Simulation summary

Compound, Space group, Case, Method, Lattice thermal conductivity along c at 60 K by the Boltzmann equation in r2SCAN [W/(m K)]
alpha-ZnP2O6, C2/c, temperature: 60, r²SCAN, 42.06